amorphous oxide of Ga and Zn in the atomic ratio 1:1, O atom (bonded to 2 Ga and 1 Zn at 1.85 to 1.91 Å), defect-free, quenched sample 4 by r2SCAN with semicore states (remark: such values missed their lab check; a learned potential made the glass) => ¹⁷O quadrupole coupling constant (C_Q) 5.47 MHz
amorphous phase of In-Ga-Zn-O with 2:3:1 cation stoichiometry, O atom (bonded to 1 In and 2 Ga; 3.29 Å from the defect) at an O vacancy holding two H (charge +2; as one H on metal and a hydroxyl; the missing O was bonded to 1 In and 2 Ga; nearest metals Ga at 1.8 Å, In at 2.2 Å, Ga at 2.5 Å, Ga at 3.4 Å and Ga at 3.8 Å) by r²SCAN (remark: not checked against measurements; a learned potential made the glass; without the cell's charged background, about 0.2 eV higher per unit of positive charge; with the core hole its sign may differ) => initial-state O 1s binding energy relative to the average for oxygen in the defect-free film -0.27 eV, initial-state ΔBE(O 1s) vs. the same atom without the defect -0.04 eV